SrIr<sub>2</sub>CuGa<sub>4</sub> in No. 166, Ir-193 Mossbauer data
functional: DFT-r2SCAN
quadrupole splitting (Ir): 0.97 mm/s
field gradient Vzz (Ir): 6.27 ×10²¹ V/m²
field gradient's asymmetry (Ir): 0.00

IrCuGa<sub>3</sub> in No. 12, Ir-193 Mossbauer data
functional: DFT-r2SCAN
quadrupole splitting (Ir): 0.93 mm/s
field gradient Vzz (Ir): 6.05 ×10²¹ V/m²
field gradient's asymmetry (Ir): 0.04

Cu8Au2Ga in P-1, 197Au Mössbauer spectrum
functional: DFT-r2SCAN
quadrupole splitting (Au): 0.42 mm/s
field gradient Vzz (Au): 3.86 ×10²¹ V/m²
field gradient's asymmetry (Au): 0.29

ScIrIn2 in Cmcm, 193Ir Mössbauer spectrum
functional: DFT-r2SCAN
quadrupole splitting (Ir): -2.26 mm/s
field gradient Vzz (Ir): -13.3 ×10²¹ V/m²
field gradient's asymmetry (Ir): 0.82

Ca<sub>2</sub>RhIrGe<sub>2</sub> in No. 72, Ir-193 Mossbauer data
functional: DFT-r2SCAN
quadrupole splitting (Ir): 0.92 mm/s
field gradient Vzz (Ir): 5.82 ×10²¹ V/m²
field gradient's asymmetry (Ir): 0.39

Pd<sub>3</sub>AuGa<sub>4</sub> in No. 146, Au-197 Mossbauer data
functional: DFT-r2SCAN
quadrupole splitting (Au): 0.11 mm/s
field gradient Vzz (Au): 1.06 ×10²¹ V/m²
field gradient's asymmetry (Au): 0.00

Au2Zn5 in C2/c, 197Au Mössbauer spectrum
functional: DFT-r2SCAN
quadrupole splitting (Au): -1.04 mm/s
field gradient Vzz (Au): -9.19 ×10²¹ V/m²
field gradient's asymmetry (Au): 0.66

Pd<sub>3</sub>Au<sub>3</sub>Ga<sub>2</sub> in No. 189, Au-197 Mossbauer data
functional: DFT-r2SCAN
quadrupole splitting (Au): -0.84 mm/s
field gradient Vzz (Au): -7.81 ×10²¹ V/m²
field gradient's asymmetry (Au): 0.30

SrAu<sub>2</sub>Ge<sub>2</sub> in No. 139, Au-197 Mossbauer data
functional: DFT-r2SCAN
quadrupole splitting (Au): -0.35 mm/s
field gradient Vzz (Au): -3.35 ×10²¹ V/m²
field gradient's asymmetry (Au): 0.00

SrPtAuBi<sub>2</sub> in No. 11, Au-197 Mossbauer data
functional: r2SCAN+rVV10
quadrupole splitting (Au): -0.61 mm/s
field gradient Vzz (Au): -5.35 ×10²¹ V/m²
field gradient's asymmetry (Au): 0.71

NiIr2Se4 in Fd-3m, 193Ir Mössbauer spectrum
functional: DFT-r2SCAN
quadrupole splitting (Ir): -1.15 mm/s
field gradient Vzz (Ir): -7.48 ×10²¹ V/m²
field gradient's asymmetry (Ir): 0.00

Sr<sub>2</sub>Au<sub>6</sub>ZnSi in No. 166, Au-197 Mossbauer data
functional: DFT-r2SCAN
quadrupole splitting (Au): -2.49 mm/s
field gradient Vzz (Au): -23.1 ×10²¹ V/m²